Computed values

yttrium vanadium phosphide YV4P2 (space group P42/mnm) by r2SCAN => atomic volume 14.9 Å³/atom
BaGeS3 (space group P21/c) by r²SCAN+rVV10 => theoretical band gap 1.94 eV
intermetallic HoAu (space group Pm-3m) by PBE (remark: 4f moments left out) => net magnetization 0.00 μ_B/atom
intermetallic KCaBi (space group Pnma) by HSE06 => theoretical direct band gap 1.51 eV
gallium phosphate (space group C2), gap: HSE06, wavelength: 589, thickness: 500 by r²SCAN with independent particles and HSE06's gap, where absorption reaches 1 per μm => optical absorption edge taken at α = 1 μm⁻¹ 7.49 eV
cesium cobalt oxide CsCoO2 (space group Pna21) by r²SCAN+U => ΔE_f -1.38 eV/atom
wurtzite lithium fluoride (space group P63mc), ion: Li, by: vacancy, directions: 1 by a learned potential (on structures that it relaxed and DFT didn't) => E_m(V_Li) along the lowest-barrier path (MLIP) 0.47 eV
CrB3C (space group Pmn21) by r2SCAN => theoretical density 4.53 g/cc, energy above the lowest-energy combination of other phases 322 meV atom⁻¹, cohesion energy 5.86 eV/atom, density of states at the Fermi level 0.34 per eV per atom
Bi2Cl3InTe3 (space group R-3) by HSE06 => theoretical direct band gap 2.25 eV, theoretical E_g^SOC 1.30 eV
rubidium lanthanum titanium oxide RbLaTi2O6 (space group Amm2) by the learned potential PET-MAD, at its own relaxed structure and not DFT's => equilibrium volume predicted by a machine-learned interatomic potential 12.23 Å³/atom, ML-potential energy of formation for structures optimised with the same potential -3.321 eV/atom, energy relative to competing phases from a machine-learning potential at its own optimized geometries 6 meV atom⁻¹
yttrium bismuth vanadium oxide YBiV2O8 (space group I-4) by r²SCAN+rVV10 => net magnetization 0.00 μ_B/atom
SrCrVO5 (space group C2/c) by r²SCAN+U => net magnetization 0.00 μ_B/atom
LiFe2F6 (space group P42nm) by r²SCAN+U fit to orders => spin-wave bandwidth from exchange constants fitted to magnetic orderings 21 meV, Curie-Weiss temperature from energy mapping -129 K, magnon speed from a fit to the energies of magnetic configurations 5.4 km s⁻¹, mean-field Néel temperature T_N from energy mapping 157 K
CuF5Sb (space group P21) by PBEsol => energy width of the frontier d-orbital band 1.35 eV, dominant hopping parameter t for the frontier d bands 0.173 eV, electronic dimensionality from the connectivity of the dominant hopping integrals 2, energy spread of the frontier d-orbital levels 0.00 eV
lead tungsten oxide Pb2WO5 (space group P4mm) by vdW-DF-cx => theoretical density 8.06 g/cc
neptunium palladium antimonide NpPdSb (space group P63mc) by PBE => theoretical density 11.07 g/cc, cohesion energy 4.35 eV/atom, density of states at the Fermi level 0.27 per eV per atom